formula	space group	system	method	remark	result
tetragonal PbTiO3	P4mm	Ni on Ti's site	DD-RSH-CAM	this charge state isn't settled	d$_{min}$(Ni–O), q = +3 2.00 Å; off-center displacement of Ni (charge state +3) 0.13 Å; d$_{min}$(Ni–O), q = +1 2.00 Å; off-center displacement of Ni (charge state +1) 0.14 Å; d$_{min}$(Ni–O), q = -1 1.96 Å; off-center displacement of Ni (charge state -1) 0.08 Å
alpha-quartz GeO2	P3121	Cd on Ge's site	G₀W₀@r²SCAN + r²SCAN relaxation energies	not converged with the cell's size; an unsure finite-size correction; the carriers may be the host's own; a charge may not be stable; the host's gap may be too narrow; the carriers probably lie mostly on the host's atoms; not checked against measurements	(4+/3+) charge transition level above the VBM 1.38 eV
thermal ALD of Ir on Ir(100) from Ir(C2H4)2(acac), then N2H4	-	doses: 10 Pa for 2 s then 100 Pa for 10 s, with 5 s purges, acac: acetylacetonate	a mean-field microkinetic model on optB88-vdW//rev-vdW-DF2 (worse than guessing on published processes)	this model missed its lab check; the precursor already loosens a ligand as it lands; the model has no sink for the precursor's carbon, so any that stays limits growth; saturation is unsure, as dense layers rebuild the surface; no growth of Ir, with solid C favoured; that may be false, as this functional puts deposition too far uphill	net growth per cycle (GPC) of Ir at 100 °C 0.00 atoms/nm²; net growth per cycle (GPC) of Ir at 200 °C 0.0052 atoms/nm²
isolated Ni adatom at the A-type step (square microfacet) of Hf(0001)	-	-	transition-state theory on r²SCAN+rVV10 with PBEsol's prefactor	this method missed its lab check on barriers; the program warned about an electronic state; the slab's magnetism may be an artefact	hop frequency per pathway on the terrace at 25 °C 1.2e+08 s⁻¹; hop frequency per pathway on the terrace at 100 °C 9.4e+08 s⁻¹; hop frequency per pathway on the terrace at 250 °C 9.6e+09 s⁻¹; hop frequency per pathway on the terrace at 400 °C 3.5e+10 s⁻¹
BAs	F-43m	interstitial Li at the B core of the 90° Shockley partial, Burgers vector 1/6⟨112⟩, line along ⟨110⟩, glide plane (111), core structure: glide set, with the double-period reconstruction, one defect per 13.5 Å of line	r2SCAN	-	d$_{NN}$(Li) at the dislocation core, q = +1 2.15 Å; Löwdin charge on Li at the dislocation core in charge state +1 0.77 e; separation between the most favourable binding site and the centre of the dislocation core in charge state +1 1.3 Å; ΔV/V (Voronoi) of its most favorable site in the clean core (q = +1) -0.4 %
W-substituted Σ5 (210)[001] STGB (Ru site) of CsCl-type RuAl	-	0.84 at/nm² of solute	LAK + Landauer transport	the same calculation in r2SCAN missed its lab check on pure metals' clean boundaries; may not be converged	impurity-induced excess boundary resistance (resistance × area) 0.25 fΩ m²; specific resistance (resistance × area) 2.20 fΩ m²; mean electron reflection probability 74.5 %; conductance per area from the Landauer formula 0.3384 ×10¹⁵ S/m²
WN	No. 221	Fe$_\text{N}$ defect	PBEsol on r²SCAN geometries	-	Fe site moment, m(Fe) 1.92 μB
HfSi(210) surface reaction SiI$_{3}$N(CH$_{3}$)$_{2}$* → SiI$_{2}$N(CH$_{3}$)$_{2}$* + I* (Si-terminated slab, cell edges b < c < a)	-	-	harmonic transition-state theory on r²SCAN+rVV10//rev-vdW-DF2	the same calculation in rev-vdW-DF2 missed its lab check on barriers; it probably has a faster way to split; further bonds break past the saddle	log10 of the reverse reaction rate per site in s⁻¹ at unit coverages and 300 °C 1.3; reactive sticking coefficient at 300 °C (log10) 0.0
interstitial O atom near the interface of a Si$_{2}$N$_{2}$O layer on Si(001)	-	1.8 Å from interface 2 into the Si, q = 0: bonded to 2 Si, q = -2: bonded to 2 Si	HSE06	one site in one model	net spin magnetic moment in charge state -2 0.00 μB; nearest-neighbor distance of the O atom, to Si, charge state -2 1.723 Å; IAO atomic charge of O for the defect in charge state -2 -0.96 e
unmodified copper (100)	-	ordered monolayer of the phosphonic acid C12H24F3O3P (R-PO(OH)2 → RPO3H* + ½ H2, R = 12,12,12-trifluorododecyl)	rev-vdW-DF2	not checked against measurements; a small difference, which magnifies errors	grafting energy per additional molecule between grafting densities of 3.16 and 3.94 nm⁻² (negative = favourable) -3.2 eV; grafting energy per additional molecule between grafting densities of 3.94 and 4.51 nm⁻² (negative = favourable) -2.7 eV
InAlP$_{2}$	No. 115	Sb$_\text{P}$ defect	DD-RSH-CAM	not converged with the cell's size	(+/0) charge transition level above the VBM 0.12 eV; donor ionization energy (+/0) 2.26 eV
gas-phase dissociative ionization e⁻ + MnEt(CO)5 → Mn(CO)5⁺ + C2H5 + 2 e⁻	-	-	ωB97M-V//ωB97X-D3(BJ)	not checked against measurements	0 K thermochemical threshold energy 8.90 eV
BN	No. 216	C$_\text{B}$–V$_\text{B}$ center, charge +1, spin 3/2, about Cs symmetry, nucleus: N with 3 B at 1.53 Å, with the most spin	r²SCAN on HSE06 geometries	in a test radical the isotropic part was over 25% off the all-electron value	isotropic hyperfine parameter A$_{iso}$ of ¹⁴N 21.3 MHz; nitrogen-14 anisotropic hyperfine parameter (A∥ − a)/2 11.8 MHz
V_Ga near the interface of HfO$_{2}$ with the (110) face of GaAs	-	IF 2, lower (110) GaAs face against HfO$_{2}$, depth 1.1 Å in GaAs, NN: 3 As, 1 O	r2SCAN	one site in one model; includes a wider rearrangement of the stack; the defect moves or rebonds away from this site; not converged with the cell's size; the same calculation in HSE06 missed its lab check	(-1/-3) charge transition level above the VBM of GaAs 0.65 eV
amorphous SiO2 with 1.4 free OH per nm²	-	etch step (*O)2Si(OH)2 + H2O(g) → (*O)Si(OH)3 + *OH (H2O breaking the Si-O back bond; once the site has reacted with 1 H2O), at the Si that starts bonded to O at 1.61, O at 1.62, O at 1.63 and O at 1.63 Å, whose 1.63 Å bond breaks, 1.45 nm² cell	transition-state theory on HSE06-D3(BJ)//r²SCAN+rVV10 with a ωB97M-V cluster correction	r2SCAN+rVV10 missed its lab check on barriers; a higher saddle may lie on the way; one patch of a glass that a learned potential made; one site of one small amorphous model; the surface is metastable, as it has a lower form	log10 reaction rate (s⁻¹ per free site, from gas, 1 Torr, 25 °C) -13.7; log10 reaction rate (s⁻¹ per free site, from gas, 1 Torr, 250 °C) -7.2; log10 reaction rate (s⁻¹ per free site, from gas, 1 Torr, 600 °C) -3.7; decadic logarithm of the barrier-crossing rate constant in s⁻¹ from the adsorbed state at 25 °C -11.7; decadic logarithm of the barrier-crossing rate constant in s⁻¹ from the adsorbed state at 250 °C -1.5; decadic logarithm of the barrier-crossing rate constant in s⁻¹ from the adsorbed state at 600 °C 3.9
amorphous Ga2O3	-	Ga atom (bonded to 5 O; to 4 O without the defect; 2.70 Å from the defect) at interstitial H (charge -1; as a hydroxyl; nearest metals Ga at 2.5 Å, Ga at 2.5 Å, Ga at 2.7 Å, Ga at 2.9 Å and Ga at 3.1 Å)	HSE06 on r²SCAN geometries	such values missed their lab check; a learned potential made the glass; metals trap two of the electrons	⁷¹Ga quadrupole coupling C_Q (eQV_zz/h) -19.7 MHz
rutile SnO$_{2}$	No. 136	In$_\text{Sn}$ defect, charge +1, spin 1, about C2v symmetry, nucleus: Sn with 6 O at 2.05 to 2.08 Å, 3.64 Å from the atom with the most spin, mean of 4 alike	DD-PBE0 on HSE06 geometries	the isotropic part lacks core polarization	a$_{iso}$(¹¹⁹Sn) 8.48 MHz; anisotropic part (A∥ − a)/2 of the ¹¹⁹Sn hyperfine interaction -0.52 MHz
interstitial oxygen near the interface between amorphous HfO$_{2}$ and the underlying amorphous SiO$_{2}$	-	6.0 Å inside a-HfO$_{2}$ from interface 1, coordinated by 2 O (q = +2) or 3 Hf (q = -2)	HSE06	one site in one model; this method missed its lab check; includes rebonding	1D configuration coordinate offset ΔQ, charge states +2/+1 18.0 amu^½ Å
Ga$_{3}$AlP$_{4}$	No. 215	O$_\text{i}$ defect, atomically ordered alloy	DD-RSH-CAM	a charge may not be stable; a lower state may be missing; this method missed its lab check	(0/2−) charge transition level above the VBM 2.17 eV; (0/2−) charge transition level below the CBM 0.21 eV
gaseous YCl2(NHMe)	-	name: dichloro(methylamido)yttrium	binary-encounter-Bethe (BEB) theory on G0W0 levels//ωB97X-D3(BJ)	not checked against measurements	total ionisation cross section σ$_{ion}$ for 10 eV electrons 0.0936 Å²; total ionisation cross section σ$_{ion}$ for 12 eV electrons 0.667 Å²; total ionisation cross section σ$_{ion}$ for 15 eV electrons 3.24 Å²; total ionisation cross section σ$_{ion}$ for 20 eV electrons 7.35 Å²; total ionisation cross section σ$_{ion}$ for 30 eV electrons 12.6 Å²; total ionisation cross section σ$_{ion}$ for 50 eV electrons 16.6 Å²
OH-terminated α-Al$_{2}$O$_{3}$(0001) with a bridging OH density of 15.3 nm⁻²	-	ordered monolayer of the aminosilane C15H33NSi (O-H* + R-SiMe2(NMe2) → O-SiMe2R* + HNMe2, R = undec-10-enyl), coverage 3.41 molecules nm⁻², 2 per surface cell	r²SCAN+rVV10 on rev-vdW-DF2 geometries	not checked against measurements	energy change per molecule on reaction of the gas with the uncoated surface (negative if energy is released) -0.16 eV
amorphous Ga-Zn-O with Ga:Zn = 1:5	-	Zn atom (neighbours O at 1.98, 1.99, 2.03 and 2.04 Å; nearest metal Zn at 2.84 Å; 3.05 Å from the defect) at an O vacancy with one H 3.4 Å away (charge 0; as H on metal; the missing O was bonded to 1 Ga and 3 Zn; the metals nearest to the vacant site are Ga at 1.6 Å, Zn at 1.9 Å, Zn at 2.4 Å, Zn at 2.5 Å and Zn at 3.3 Å)	LAK on r²SCAN geometries	a learned potential made the glass; the structure isn't a minimum in HSE06; this form is never the stable one in HSE06	s-channel spin population in the atom's projector augmented-wave sphere 0.002 electrons; p-orbital spin population in the atom's PAW sphere 0.002 electrons; l = 2 spin population in the atom's PAW augmentation sphere 0.002 electrons
zinc-blende AlAs	No. 216	C$_\text{As}$–Te$_\text{As}$ center, charge 0, Cs symmetry, local vibrational mode: the 11th highest of 13 found about its light atoms, mostly of atoms other than the defect's C, in a phonon gap	r2SCAN	further local modes may be missing	squared amplitude of the normalised mass-weighted eigenvector on one Al atom at a distance of 2.00 Å from the defect C 0.03
H atom in an interstitial position near the boundary between orthorhombic HfO$_{2}$(100) and amorphous Al$_{2}$O$_{3}$	-	1.5 Å into the orthorhombic HfO2 from interface 1, bonded to 1 Hf + 1 O at charge +1, bonded to 2 Hf at charge -1	r2SCAN	one site in one model; the H stays a proton, with its electrons on the stack's own atoms; the same calculation in HSE06 missed its lab check	defect effective U parameter centered on charge state 0 -2.80 eV
reconstruction of clean monoclinic HfO$_{2}$(001) in which 2 F were then put in place of O at 11.4 per nm²	-	recoil ejection of HfF4 from the surface, outward normal kick, whole HfF$_{4}$ moiety with shared ligands, anchored by 2 Hf-O, 1 Hf-F and 4 F-Hf bonds, Hf 1.22 Å below the highest atom, 1.06 nm² cell, 0 K	PBEsol on r²SCAN geometries	not checked against measurements	frozen-fragment dissociation energy for loss of neutral HfF$_{4}$ 12.50 eV
anatase (TiO$_{2}$)	-	Al$_\text{Ti}$–N$_\text{O}$ center, charge +1, spin 1/2, about Cs symmetry, nucleus: Ti with 5 O at 1.87 to 2.02 Å and 1 N at 1.95 Å, 1.95 Å from the atom with the most spin	r²SCAN on HSE06 geometries	in a test radical the isotropic part was over 25% off the all-electron value	⁴⁷Ti Fermi contact term a$_{iso}$ 5.87 MHz; axial component of the ⁴⁷Ti hyperfine tensor, (A∥ − a$_{iso}$)/2 0.73 MHz
Os$_{2}$Al$_{3}$	No. 139	freestanding (110) thin film (t = 1.76 nm), 8-atomic-layer-thick film	r2SCAN	-	electronic density of states at the Fermi energy, N(E$_{F}$) 0.583 states/(eV atom)
regular Si-Si bond with added F near the interface of SiO$_{2}$ on Si$_{0.5}$Ge$_{0.5}$(001) strained to Si	-	d$_{int}$ = 1.6 Å (in Si$_{0.5}$Ge$_{0.5}$, from interface #1)	HISS	one site in one model; its depth differs with its charge; the same calculation in HSE06 missed its lab check	(+1/-1) charge transition level above the VBM of Si$_{0.5}$Ge$_{0.5}$ 0.62 eV
a single Sn adatom at a B step (with a triangular microfacet) of Ti(0001)	-	-	transition-state theory on RPBE with PBEsol's prefactor	the same calculation in r2SCAN+rVV10 missed its lab check on barriers; the adatom is metastable, as it's lower once it enters or rearranges the surface; the prefactor is assumed, and may be tenfold off; only a scale, as the barrier is under 3 kT	per-path rate constant for interlayer exchange down the step at 250 °C 1e+11 s⁻¹; per-path rate constant for interlayer exchange down the step at 400 °C 2e+11 s⁻¹
one fluorine atom introduced into the amorphous Cu$_{50}$Ta$_{50}$ structure	-	1 cell, minimum-energy site, neighbor distances d(Ta) = 2.11, 2.15, 2.24, 2.57 Å, excl. ZPE	RPBE on rescaled r²SCAN geometries	not checked against measurements; a learned potential made the glass	solution energy per atom at the energetically most favourable site, relative to F$_{2}$(g) -2.17 eV
one HF molecule on free-standing graphene with a 16-atom hole (four rings, fused as in pyrene) whose 10 rim atoms are replaced by O	-	-	HSE06-D3(BJ) on r²SCAN+rVV10 geometries	r2SCAN+rVV10 missed its lab check on the few such cases measured	physisorption energy (negative if bound) -0.189 eV
wurtzite GaN	P63mc	interstitial Mo, charge +3, spin 3/2, about Cs symmetry, nucleus: Ga with 4 N at 1.91 to 2.02 Å, 2.81 Å from the atom with the most spin	PBEsol on HSE06 geometries	-	net unpaired spin inside the atomic Voronoi polyhedron 0.013 electrons